Simulation summary

Cs3Ag2NpBr9 in P-3m1, trigonal by r2SCAN+U -> sizes of spin moments (with spin-orbit coupling, Np) 2.91 μB
ZnCo2Se4 in Fd-3m by r2SCAN -> nearest neighbours (Co–Se) 2.39 Å, nearest neighbours (Zn–Se) 2.44 Å